At the HSE06-D3(BJ)//r2SCAN+rVV10 level, the etch step (*O)Si(CH3)3 + HF(g) + HF(g) → (*O)SiF(CH3)2 + CH4(g) + HF(g) (HF replacing CH3, with a second HF as the proton's relay) on α-cristobalite SiO2(101) surface with 2.4 trimethylsiloxy groups/nm² and 2.4 OH/nm² (cell area 1.63 nm²) (remark: not checked against measurements) shows a total adsorption energy of both molecules before reaction, negative if bound of -1.29 eV, a ΔE_r from isolated reactants to desorbed products of -1.63 eV, an energy of reaction at the most favorable site found, from isolated reactants to desorbed products of -1.88 eV and a reaction energy before product desorption, relative to the separated reactants of -2.08 eV.